compound & case & method & remark & electron affinity from the bulk CBM, averaged over both surfaces [eV] \\
\hline
freestanding HfO$_2$ membrane with (100) faces and 6 cation layers, derived from the antipolar orthorhombic Pbca polymorph & ε$_∥$ = -3% (biaxial), both faces clean, (hkl) in the 10.0 × 5.2 × 5.0 Å setting & r2SCAN+rVV10 & not checked against measurements; it may have no barrier to the lower form; only metastable; the k-mesh can miss a band edge & 3.29 \\
a free-standing (100) film of 5 cation layers cut from tetragonal (P42/nmc) ZrO2 & indexed on a 3.6 × 3.6 × 5.2 Å cell, bare & r2SCAN+rVV10 & not checked against measurements; the k-mesh can miss a band edge & 1.48 \\
a free-standing (100) film of 6 cation layers cut from monoclinic (P21/c) Hf0.5Zr0.5O2 & Hf and Zr in alternate planes, with 2 HF taken up on each face per 27 Å² cell & one-shot HSE06 on r2SCAN+rVV10 orbitals and geometries & not checked against measurements; sensitive to the arrangement of H; the k-mesh can miss a band edge & 3.22 \\